Computed values

When an O atom (bonded to 2 In, 1 Ga and 1 Zn; 3.50 Å from the defect) at an O vacancy (charge 0; the missing O was bonded to 2 In and 1 Ga; nearest metals In at 1.5 Å, In at 2.0 Å, Ga at 2.9 Å, Ga at 3.2 Å and In at 3.2 Å) in low-density amorphous InGaZnO4 (5.53 g/cm³) is calculated with r2SCAN (remark: such values missed their lab check; a learned potential made the glass; the sign means little, as η is near 1), the nuclear quadrupole coupling constant C_Q of ¹⁷O is -2.92 MHz and the electric field gradient asymmetry parameter is 1. When an O atom (bonded to 1 Ga and 2 Zn at 1.81 to 1.95 Å) in amorphous Ga-Zn oxide (Ga:Zn = 1:2) (defect-free, quenched sample 2) is calculated with r2SCAN (remark: such values missed their lab check; a learned potential made the glass), the nuclear quadrupole coupling constant C_Q of ¹⁷O is 4.42 MHz and the electric field gradient asymmetry parameter is 0.26. We ran r2SCAN on an O atom (bonded to 1 In, 1 Ga and 2 Zn at 1.98 to 2.21 Å) in amorphous In-Ga-Zn oxide (In:Ga:Zn = 1:1:2) (defect-free, quenched sample 2) (remark: such values missed their lab check; a learned potential made the glass) and found that its nuclear quadrupole coupling constant C_Q of ¹⁷O is 1.69 MHz and its electric field gradient asymmetry parameter is 0.85. When an O atom (bonded to 3 Ga at 1.85 to 2.17 Å) in amorphous Ga2O3 (a-Ga2O3) (defect-free quenched configuration #4) is calculated with r2SCAN (remark: such values missed their lab check; a learned potential made the glass), the nuclear quadrupole coupling constant C_Q of ¹⁷O is 5.67 MHz and the electric field gradient asymmetry parameter is 0.67.